First-principles data

At the r2SCAN level, the (10-11) facet of trigonal EuAl2Ge2 in #164 (Al-terminated, with Ge beneath) shows an on-site magnetic moment μ of the outermost Eu atoms of 6.83 μ_B.
At the r2SCAN+U level, the (010) facet of monoclinic MnAlTeO6 in #15 (Al-terminated, with 2 O and TeO2 beneath) shows an on-site magnetic moment μ of the outermost Mn atoms of 3.32 μ_B.
According to r2SCAN, the (010) surface of VAs in Cmcm (ending in As over 2 V) has an on-site magnetic moment μ of the outermost V atoms of 1.69 μ_B.
According to r2SCAN, the (100) facet of cubic SnV4S8 in #216 (terminated by 2 S, with 2 S and 2 V beneath) has an on-site magnetic moment μ of the outermost V atoms of 1.38 μ_B.
According to r2SCAN, the (010) surface of La2NiIrO6 in P21/c (ending in 2 O over La) has an on-site magnetic moment μ of the outermost Ni atoms of 1.55 μ_B and an on-site magnetic moment μ of the outermost Ir atoms of 0.45 μ_B.
According to r2SCAN, the (011) facet of monoclinic CuMn(PO4)2 in #11 (O-terminated, with Cu and O beneath) has an on-site magnetic moment μ of the outermost Cu atoms of 0.63 μ_B and an on-site magnetic moment μ of the outermost Mn atoms of 2.57 μ_B.
At the r2SCAN+U level, the (10-14) facet of rhombohedral AgCoF3 in #167 (F-terminated, with AgCoF beneath) shows an on-site magnetic moment μ of the outermost Co atoms of 2.58 μ_B.
At the r2SCAN level, the (0001) facet of rhombohedral plutonium monosulfide in #166 (terminated by a half-occupied layer of S, with Pu beneath) shows an on-site magnetic moment μ of the outermost Pu atoms of 4.91 μ_B.
According to r2SCAN, the (10-11) facet of rhombohedral copper(II) hydrogen phosphate in #148 (CuHO2-terminated, with O and O beneath) has an on-site magnetic moment μ of the outermost Cu atoms of 0.58 μ_B.
According to r2SCAN+rVV10, the (111) facet of orthorhombic UP2S7 in #70 (terminated by 2 S, with S beneath) has an on-site magnetic moment μ of the outermost U atoms of 1.04 μ_B.
According to r2SCAN+U, the (100) facet of monoclinic CuNiO2 in #12 (O-terminated, with CuNi beneath) has an on-site magnetic moment μ of the outermost Cu atoms of 0.61 μ_B and an on-site magnetic moment μ of the outermost Ni atoms of 1.61 μ_B.
At the r2SCAN+U level, the (10-14) facet of rhombohedral FeAlF6 in #148 (F-terminated, with F and FeAlF2 beneath) shows an on-site magnetic moment μ of the outermost Fe atoms of 3.84 μ_B.